Computed values

Crystal & Theory & Remark & 2DEG density [10¹²/cm²] & Average potential barrier height [eV] & Smallest out-of-plane buckling of a nitride atomic layer [Å] & Depth of the electron gas [Å] & Energy splitting between quantized subbands [eV] \\
\hline
+0.5%-strained heterostructure on GaN with the barrier sequence (AlN)_12(GaN)_2, a top contact of NbC and In incorporated in channel plane 5 & PBE & planes in order from the GaN & 19.8 & 2.00 & 0.57 & 9.84 & 0.852 \\
+0.5%-strained heterostructure on GaN with a 7 ML AlN layer, a 3 ML GaN layer, Zr on top and In incorporated in channel monolayer 3 & LDA & planes in order from the GaN & 30.9 & 1.42 & 0.54 & 5.37 & 0.940 \\
−2.4%-strained heterostructure on GaN with the barrier sequence (AlN)_13(GaN)_1, a top contact of TiC and In incorporated in channel plane 2 & PBE & planes in order from the GaN & 17.0 & 2.47 & 0.61 & 3.81 & 1.04 \\
TiN on nitride planes Al·Al·Al·Al·Al·Al·Al·Al·Al·Al·Al on GaN at +0% strain, In in channel plane 4 & PBEsol & planes in order from the GaN & 25.9 & 1.78 & 0.56 & 7.57 & 1.00 \\
Hf on nitride planes Al·Al·Al·Ga·Al·Al·Ga·Al·Al·Ga·Al·Al on GaN at −1% strain, In in channel plane 3 & PBE & planes in order from the GaN & 20.0 & 1.30 & 0.59 & 5.89 & 1.04 \\
Ti on nitride planes Al·Al·Al·Al·Al·Al·Al·Al·Al·Al·Ga on GaN at −2.2% strain, In in channel plane 2 & LDA & planes in order from the GaN & 33.4 & 1.81 & 0.57 & 3.43 & 1.11 \\